## bare (0001) face of ruthenium, inhibitor layer of 1,3-dimethylimidazol-2-ylidene (bound by IMe → C5H7N2* + ½ H2), A = 1.57 nm², θ = 0.6 molecules nm⁻²
r2SCAN+rVV10 results
mean length of the C-Ru bonds to the surface: 2.09 Å
mean Bader charge of a molecule's largest adsorbed fragment: -0.17 e
change in the cell's dipole moment from the uninhibited surface (positive if its positive end points outward): 0.89 e Å